Computed values

According to EAM (force field), L21 TaCo₂Al (-2.25% uniaxial strain along [110], other dimensions held) (remark: without LO-TO splitting) has a highest zone-center phonon frequency of 308 cm⁻¹.
According to PBEsol, ZrAu₄Ag intermetallic [C2/m, no. 12] (remark: without LO-TO splitting) has a highest zone-center phonon frequency of 184 cm⁻¹.